Simulation summary

Task: estimate the PBEsol on r²SCAN+rVV10 geometries result for an M-phase (P21/c) Hf0.5Zr0.5O2 (111) film with 6 layers of metal ions and vacuum on both sides (alternating Hf and Zr layers, bare, 2 La and 1 V_O per 49 Å² cell with La substituted for Hf, dopants in the second cation layer) (remark: not checked against measurements).
Answer: solution energy (taking up hexagonal La2O3 and giving off monoclinic HfO2) 0.065 eV per La and change on doping in the vacuum-level step (face near the dopants minus far face) -0.66 eV

Task: estimate the LAK ΔSCF on r²SCAN geometries result for the metal atom (of those within 4 Å) whose 1s level changes most at an O vacancy (charge +2) in amorphous InGaZnO4 of low density (5.53 g/cm³) (remark: not checked against measurements; a learned potential made the glass; some sites include a lasting rearrangement of the glass).
Answer: scatter (1σ) of the core-level Zn 2p binding-energy shift (over 9 sites where that is Zn) 0.41 eV

Task: estimate the r2SCAN result for C(As)-H(i) in cubic boron arsenide (space group F-43m) (charge 0, C3v symmetry, local vibrational mode: the highest of 9, mainly a stretch of C-H).
Answer: share of the mode's kinetic energy (on the defect's H) 0.98 and angle of the motion from a ⟨111⟩ direction (for the defect's H) 0 degrees

Q: What does r²SCAN+rVV10 give for the band of the O-H stretch of OH bonded to Hf (the highest in wavenumber of 3 such; one mode per cell) at the reacting site before the step Hf-O-H* + TiCl4 → Hf-O-TiCl3* + HCl (earlier: HfCl4 binds at O-H and loses Cl as HCl, then H2O replaces the grafted group's Cl with OH, releasing HCl (three times)) on α-cristobalite SiO2(101) with 4.9 single silanols per nm² (1.6 nm² cell)?
A: The mean length of the stretching bonds is 0.954 Å and the Cartesian force constant between the bond's two atoms (along the bond) is 53.3 eV/Å².

Q: What does LAK with a full core hole on r²SCAN geometries give for an O atom (neighbours Ga at 1.85 Å (which has 4 O), Ga at 1.88 Å (3 O), Zn at 2.18 Å (5 O); 2.71 Å from the defect) at an O vacancy (charge 0; the missing O was bonded to 3 Ga; nearest metals Ga at 1.5 Å, Ga at 1.9 Å, Ga at 2.5 Å, Ga at 3.1 Å and Ga at 3.5 Å) in a-Ga-Zn-O (cation ratio Ga:Zn = 5:1) (smeared by 1 eV, energy axis anchored to the peak position measured for ZnO) (remark: not checked against measurements; a learned potential made the glass)?
A: The peak cross-section of the O K-edge absorption (1st of 2 peaks) is 0.92 Mb and the peak cross-section of the O K-edge absorption (2nd of 2 peaks) is 1.02 Mb.

Q: What does rev-vdW-DF2 give for Al(hfac)(CH3) adsorbed on Al/Cu-terminated θ-CuAl2(101) (hfac: hexafluoroacetylacetonate)?
A: The net Bader charge on the adsorbate is -1.14 e, the work function change on adsorption (one adsorbate per 1.88 nm²) is 0.17 eV and the highest harmonic wavenumber of the adsorbate is 3101 cm-1.

Task: estimate the HSE06 ΔSCF on r²SCAN geometries result for an O atom (of a hydroxyl; neighbours Zn at 1.99 Å (which has 4 O), In at 2.23 Å (6 O), In at 2.35 Å (5 O); H at 0.980 Å; 0.98 Å from the defect) at interstitial H (charge -1; as a hydroxyl; nearest metals Zn at 2.2 Å, Zn at 2.2 Å, Zn at 2.6 Å, In at 2.7 Å and In at 2.9 Å) in a-In-Zn-O (cation ratio In:Zn = 1:2) (remark: a learned potential made the glass; it may ionize in a larger cell; metals trap two of the electrons, and in HSE06 such forms are almost never as stable as charge +1; without the cell's charged background, about 0.2 eV higher per unit of positive charge).
Answer: core-level O 1s binding-energy shift (relative to its element's mean in the defect-free film) 1.51 eV

Q: What does r²SCAN with HSE06 band edges give for a B(Nb) center in ferroelectric lithium niobate (space group R3c)?
A: The lowest stable charge is -2 e.

Task: estimate the RPBE result for the W monomer on Cu(111) with a quarter of the first-layer atoms replaced by Ru (remark: the same calculation in r2SCAN+rVV10 missed its lab check on metal adatoms; the adatom is metastable, as it's lower once it enters or rearranges the surface; the slab's magnetism may be an artefact; the added element's arrangement is assumed).
Answer: adsorption energy from the free atom (negative if bound) -4.671 eV

Task: estimate the r²SCAN with HSE06 band edges result for a Sr(Zr) center in HZO (space group P-1) (ordered phase of the alloy, optimal growth conditions for incorporation, chemical potentials of -5.72 eV (Sr) and -9.04 eV (Zr) relative to their elemental references) (remark: not checked against measurements).
Answer: formation energy with Fermi level at valence band top (charge 0) 4.54 eV, formation energy with Fermi level at valence band top (charge -2) 6.81 eV and formation energy with Fermi level in mid gap 1.43 eV

Q: What does rev-vdW-DF2 give for CH3CCH2N(CH3)CH3 adsorbed on Al-terminated NiAl(100)?
A: The shortest bond from adsorbate C to surface Al is 2.06 Å, the shortest bond from adsorbate N to surface Al is 2.12 Å, the longest C-C bond length within the adsorbate is 1.53 Å and the longest C-N bond length within the adsorbate is 1.52 Å.

Task: estimate the PBEsol result for tetragonal (P42/nmc) Hf0.25Zr0.75O2 doped with 6.25 at.% Ti (cation basis) (fully relaxed, single Zr23Hf7Ti2O64 SQS) (remark: not checked against measurements).
Answer: shortest edge of the pseudocubic cell 5.055 Å, middle edge of the pseudocubic cell 5.055 Å and longest edge of the pseudocubic cell 5.183 Å

Q: What does r2SCAN give for Cu_Al at the RuAl(110)//Ti(0001) CSL interface (solute coverage 1 atom per 1.26 nm², 10:18 coincidence cell, 5.3° rotation, Ti strained -2.2% and -4.2%) (remark: not checked against measurements; an idealized interface, with no sites tried inside the Ti; a lower structure may exist; a lower, rearranged form isn't counted; the conductor would break within itself first)?
A: The free-surface segregation energy from a substitutional site in bulk RuAl (negative if bound) (solute on the Ti fracture surface) is 1.07 eV.

Task: estimate the HSE06 result for a Pt(Si) center in β-silicon carbide (3C polytype, charge -1, spin 3/2, about Td symmetry, nucleus: Si with 4 C at 1.85 to 1.90 Å, 3.1 Å from the atom with the most spin, mean of 12 alike).
Answer: net spin on the atom (in its Voronoi cell) 0.031 electrons, net p spin on the atom (in its PAW sphere) -0.001 electrons and net d spin on the atom (in its PAW sphere) 0.011 electrons

Task: estimate the r²SCAN+rVV10 result for one triplet O2 molecule in SnO2 (amorphous) (lowest-energy solute site in one amorphous cell, centred 2.16 Å from the nearest atom of the solute-free host, minimum solute–host separation r(O–O) = 2.27 Å) (remark: not checked against measurements; a learned potential made the glass; the search can miss sites where the gas takes an electron or reacts).
Answer: solution energy (from the free gas, negative if bound) 1.66 eV and zero-point correction to the solution energy 0.07 eV

Q: What does HSE06 give for Si(Hf)-V(O) in ferroelectric orthorhombic hafnium oxide (charge -1, spin 1/2, on the O site with 3 Hf at a mean 2.10 Å, about C1 symmetry, nucleus: O with 3 Hf at 2.05 to 2.11 Å, 3.01 Å from the atom with the most spin) (remark: the electron may be partly the host's own)?
A: The net p spin on the atom (in its PAW sphere) is 0.006 electrons.